Computed values

Formula & Symmetry & Case & Method & Remark & Electron effective mass [m_e] \\
\hline
FeO6Sc3 & No. 36 & - & PBEsol & not the ground state; doubtful & 8.10 \\
C4H11NO2Se & No. 31 & using the C4H11NO2S cell parameters & r2SCAN+rVV10 & - & 1.00 \\
CsSrBi & P4/nmm & - & PBEsol & - & 0.16 \\
In2MgSe2Te2 & No. 5 & -3.6% biaxial strain parallel to (001) & OFR2 & - & 0.17 \\
Cd2S2Se3TeZn4 & No. 8 & under uniaxial strain of +1% in the [001] direction & r2SCAN & - & 0.13 \\
O3SnSr & No. 74 & under uniaxial strain of +1.2% in the [010] direction & PBEsol+D3(BJ) & - & 0.35 \\
C10H8Br2F2N2Pd & No. 2 & - & rVV10 & doubtful & 2.19 \\
CaCl4Ge & No. 12 & - & r2SCAN+rVV10 & - & 0.67 \\
C4H8N10O8 & No. 2 & - & LDA & doubtful & 3.57 \\
CaGe4O9 & No. 5 & +1% biaxial strain parallel to (010) & r2SCAN & - & 0.35 \\
Cd5S6SeZn2 & No. 160 & under uniaxial strain of -3% in the [0001] direction & r2SCAN & - & 0.16 \\
AgAlGeSe4 & No. 82 & - & HSE06 & - & 0.21 \\
BaCaHgAs2 & Cmc21 & - & BLYP & - & 0.09 \\
Hf3O8Zr & No. 115 & - & vdW-DF-C09 & - & 0.97 \\
Bi2GeN2O2 & No. 164 & - & mTASK & - & 0.45 \\
MgO2Zn & No. 12 & at p = 4 GPa & r2SCAN & - & 0.31 \\
Cl4Cu4I2RbTl & No. 6 & - & r2SCAN & - & 0.64 \\
Hg2MgTe4Zn & No. 82 & - & r2SCAN & - & 0.09 \\
FePSe & No. 14 & under uniaxial strain of -0.75% in the [001] direction & GAM & - & 2.12 \\
C6H11AuCl2S3 & P212121 & +1% uniaxial strain along [001] & HSE06+D3 & - & 2.24 \\
HfS2Se4Sn2 & No. 8 & - & optPBE-vdW & - & 0.95 \\
MgSb4Sr4Zn & No. 8 & -1.5% biaxial strain parallel to (001) & PBEsol & - & 0.28 \\
C2MgN2Se2 & No. 14 & at p = 1.5 GPa & rVV10 & doubtful & 1.49 \\
Ag2BeF4 & No. 121 & - & optB88-vdW & - & 0.57 \\
AgH4NO4W & No. 82 & - & rev-vdW-DF2 & - & 0.71 \\
PtS4Zr & No. 10 & +2% biaxial strain parallel to (100) & r2SCAN+D3(BJ) & - & 0.47 \\
Au3S3TeV & No. 160 & - & OFR2 & doubtful & 1.93 \\
Al2MgO6Si & No. 148 & - & MN12-SX & - & 0.40 \\
BeO & No. 136 & +1% biaxial strain parallel to (100) & PBEsol & - & 0.57 \\
ClNa & No. 160 & +3% biaxial strain parallel to (11-20) & PBEsol+D3 & - & 0.48 \\
CdGeLi2S3Se & No. 8 & - & SCAN+rVV10 & - & 0.24 \\
Br6GaSb & No. 148 & - & LDA & - & 1.13 \\